Computed values

Compound; System; Theory; Remark; Result
oxygen interstitial at the interface between CoSi2(001) and Si(001), with half an atomic layer of cobalt; incorporated dose: 0.84x10^14 at/cm2; r²SCAN; "the contact is strongly strained; an idealized interface; this method failed its lab check"; "interfacial segregation energy (Si bulk reference) -0.37 eV; segregation energy E_seg from the CoSi2 interior -1.64 eV"
Y3Si5(0001)/Si(111) contact with Se dopant atoms on interfacial Si sites; incorporated dose: 0.65x10^14 at/cm2; r²SCAN; "an idealized interface; this method failed its lab check"; "interfacial segregation energy (Si bulk reference) -1.61 eV; segregation energy E_seg from the Y3Si5 interior 1.48 eV; ΔSBH for electrons (doped − undoped) -0.02 eV"
Al replacing Si at the interface between Si(001) and SiO2, graded interface structure; incorporated dose: 1.69x10^14 at/cm2; HSE06; "an idealized interface; this method failed its lab check"; interfacial segregation energy (Si bulk reference) -0.88 eV
Zr substituting for Ni at the type-A NiSi2(111)/Si(111) interface; incorporated dose: 1.95x10^14 at/cm2; r²SCAN; "another sort of site lies lower; an idealized interface; this method failed its lab check"; "segregation energy E_seg from the NiSi2 interior -0.98 eV; ΔSBH for electrons (doped − undoped) -0.34 eV"
In in place of Si at the interface of SiO2 on Si(111), graded model; 0.49×10¹⁴ per cm²; r²SCAN; "an idealized interface; this method failed its lab check"; "interfacial segregation energy (Si bulk reference) -0.07 eV; dopant-induced potential step at the SiO2/Si interface (positive when SiO2 bands rise relative to Si) 0.06 eV"
Si impurity on the Ga site at the Pt(001)/GaN(0001) interface; incorporated dose: 1.42x10^14 at/cm2; r²SCAN; "a nearly equal site gives another shift; the reference site may not be converged; a lone dopant may differ; an idealized interface; this method failed its lab check on Si and Ge"; segregation energy E_seg from the GaN interior -1.31 eV
C in place of Ge at the interface of PdGe(001) on Ge(111); 1.2×10¹⁴ per cm²; r²SCAN; "another sort of site lies lower; an idealized interface; this method failed its lab check"; "interfacial segregation energy (Ge bulk reference) -0.56 eV; segregation energy E_seg from the PdGe interior -2.03 eV; ΔE for impurity transfer (bulk Ge → bulk PdGe) 1.46 eV"
Pt substituting for Ti at the TiN(111)/4H-SiC(0001) interface; incorporated dose: 0.76x10^14 at/cm2; r²SCAN; "the contact is strongly strained; an idealized interface; this method failed its lab check on Si and Ge"; segregation energy E_seg from the TiN interior -0.33 eV
NiGe(001)/Ge(001) interface with N substituted for Ge; incorporated dose: 1.03x10^14 at/cm2; r²SCAN; "another sort of site lies lower; the contact is strongly strained; the reference site may not be converged; an idealized interface; this method failed its lab check"; "interfacial segregation energy (Ge bulk reference) -1.88 eV; segregation energy E_seg from the NiGe interior -2.20 eV; ΔE for impurity transfer (bulk Ge → bulk NiGe) 0.32 eV"
Ti in place of Ni at the interface of NiSi2(111) on Si(111), type B; 1.95×10¹⁴ per cm²; HSE06; "another sort of site lies lower; an idealized interface; the same calculation in r2SCAN failed its lab check"; "segregation energy E_seg from the NiSi2 interior 0.14 eV; ΔSBH for electrons (doped − undoped) -0.65 eV"
NiGe(101)/Ge(111) junction with W replacing Ni at the interface; incorporated dose: 1.79x10^14 at/cm2; r²SCAN; "an idealized interface; this method failed its lab check"; "segregation energy E_seg from the NiGe interior -0.61 eV; ΔSBH for electrons (doped − undoped) 0.05 eV"
Te_As at the interface of Al(001) with As-terminated GaAs(001); incorporated dose: 1.56x10^14 at/cm2; r²SCAN; "the reference site may not be converged; an idealized interface; this method failed its lab check on Si and Ge"; segregation energy E_seg from the GaAs interior -1.00 eV
TiSi(111)/Si(001) contact with S dopant atoms on interfacial Si sites; incorporated dose: 1.12x10^14 at/cm2; r²SCAN; "a lone dopant may differ; an idealized interface; this method failed its lab check"; "segregation energy E_seg from the TiSi interior -1.12 eV; ΔSBH for electrons (doped − undoped) -0.03 eV"
Ir in place of Ni at the interface of NiSi0.5Ge0.5(010) on Si0.5Ge0.5(001); 1.62×10¹⁴ per cm²; r²SCAN; "an idealized interface; this method failed its lab check"; segregation energy E_seg from the NiSi0.5Ge0.5 interior -0.32 eV
Cl as an interstitial at the interface of Si0.5Ge0.5 on Si(001); 1.69×10¹⁴ per cm²; HSE06; the alloy is an ordered stand-in; "interfacial segregation energy (Si bulk reference) -0.09 eV; segregation energy E_seg from the Si0.5Ge0.5 interior -0.02 eV; ΔE for impurity transfer (bulk Si → bulk Si0.5Ge0.5) -0.07 eV"
In incorporated on Al or Ga sites at the Al0.25Ga0.75N/GaN(0001) heterojunction interface; incorporated dose: 2.85x10^14 at/cm2; HSE06; -; "segregation energy E_seg from the GaN interior -0.06 eV; segregation energy E_seg from the Al0.25Ga0.75N interior 0.02 eV; E(dopant in Al0.25Ga0.75N) − E(dopant in GaN) -0.08 eV; change in band lineup (Al0.25Ga0.75N minus GaN) -0.11 eV"
Mg in place of Ga at the interface of Au(001) on GaAs(001); 1.56×10¹⁴ per cm²; r²SCAN; "an idealized interface; this method failed its lab check on Si and Ge"; "segregation energy E_seg from the GaAs interior -0.90 eV; ΔSBH for electrons (doped − undoped) 0.15 eV"
MoSi2(110)/Si(001) contact with Al dopant atoms on interfacial Si sites; incorporated dose: 0.56x10^14 at/cm2; r²SCAN; "an idealized interface; this method failed its lab check"; "interfacial segregation energy (Si bulk reference) -1.51 eV; segregation energy E_seg from the MoSi2 interior -0.38 eV; ΔSBH for electrons (doped − undoped) -0.01 eV"
C in place of Si at the interface of SiO2 on Si(001), abrupt model; 0.42×10¹⁴ per cm²; r²SCAN; "an idealized interface; this method failed its lab check"; "interfacial segregation energy (Si bulk reference) -0.93 eV; dopant-induced potential step at the SiO2/Si interface (positive when SiO2 bands rise relative to Si) -0.02 eV"
PtSi(001)/Si(001) interface with N substituted for Si; incorporated dose: 0.84x10^14 at/cm2; HSE06; "another sort of site lies lower; the reference site may not be converged; this method puts another site lower; an idealized interface; the same calculation in r2SCAN failed its lab check"; segregation energy E_seg from the PtSi interior -2.70 eV
Cl_i at the Al0.5Ga0.5As/GaAs(001) heterointerface; incorporated dose: 1.56x10^14 at/cm2; HSE06; -; "segregation energy E_seg from the Al0.5Ga0.5As interior -0.03 eV; change in band lineup (Al0.5Ga0.5As minus GaAs) 0.06 eV"
Tl in place of Si at the interface of GaP on Si(001); 1.69×10¹⁴ per cm²; HSE06; -; interfacial segregation energy (Si bulk reference) -0.70 eV
Mg incorporated on Ga or In sites at the In0.5Ga0.5P/GaAs(001) heterojunction interface; incorporated dose: 0.78x10^14 at/cm2; r²SCAN; -; "segregation energy E_seg from the GaAs interior -0.14 eV; segregation energy E_seg from the In0.5Ga0.5P interior -0.08 eV"
interstitial chlorine at the interface between C49-TiSi2(010) and Si(001); incorporated dose: 0.84x10^14 at/cm2; r²SCAN; "another sort of site lies lower; the contact is strongly strained; an idealized interface; this method failed its lab check"; "interfacial segregation energy (Si bulk reference) -3.13 eV; difference in dopant formation energy, interface minus bulk C49-TiSi2 -7.28 eV"
substitutional Be impurity (Ge or Si site) at the Ge-on-Si(111) interface; incorporated dose: 1.95x10^14 at/cm2; HSE06; -; "interfacial segregation energy (Si bulk reference) -1.23 eV; interfacial segregation energy (Ge bulk reference) 0.19 eV; impurity energy in bulk germanium relative to bulk silicon -1.42 eV"
substitutional Pb impurity (Ge or Si site) at the Ge-on-Si(110) interface; incorporated dose: 1.59x10^14 at/cm2; r²SCAN; -; "interfacial segregation energy (Si bulk reference) 0.00 eV; interfacial segregation energy (Ge bulk reference) -0.01 eV; impurity energy in bulk germanium relative to bulk silicon 0.01 eV; band offset shift (Ge − Si) -0.01 eV"
TiN(001)/Si(001) interface with Ga substituted for Si; incorporated dose: 1.35x10^14 at/cm2; HSE06; "an idealized interface; the same calculation in r2SCAN failed its lab check"; interfacial segregation energy (Si bulk reference) -1.45 eV
S in place of N at the interface of TiN(111) on GaN(10-10); 3.03×10¹⁴ per cm²; r²SCAN; "the contact is strongly strained; the reference site may not be converged; a lone dopant may differ; an idealized interface; this method failed its lab check on Si and Ge"; "segregation energy E_seg from the GaN interior -2.42 eV; segregation energy E_seg from the TiN interior -2.04 eV; E(dopant in TiN) − E(dopant in GaN) -0.39 eV"
B in place of Si at the interface of Al(001) on Si(001); 0.42×10¹⁴ per cm²; r²SCAN; "the contact is strongly strained; an idealized interface; this method failed its lab check"; interfacial segregation energy (Si bulk reference) -0.36 eV
Bi incorporated on the N sublattice at the In0.25Ga0.75N-on-GaN(0001) interface; incorporated dose: 2.85x10^14 at/cm2; r²SCAN; -; "segregation energy E_seg from the GaN interior -0.70 eV; segregation energy E_seg from the In0.25Ga0.75N interior -0.09 eV; E(dopant in In0.25Ga0.75N) − E(dopant in GaN) -0.61 eV"
Sb incorporated on the N sublattice at the In0.25Ga0.75N-on-GaN(0001) interface; incorporated dose: 2.85x10^14 at/cm2; r²SCAN; -; "segregation energy E_seg from the GaN interior -0.64 eV; segregation energy E_seg from the In0.25Ga0.75N interior -0.14 eV; E(dopant in In0.25Ga0.75N) − E(dopant in GaN) -0.50 eV"
Pt substituting for Ni at the type-B NiSi2(111)/Si(111) interface; incorporated dose: 1.95x10^14 at/cm2; r²SCAN; "an idealized interface; this method failed its lab check"; "segregation energy E_seg from the NiSi2 interior -0.24 eV; ΔSBH for electrons (doped − undoped) -0.03 eV"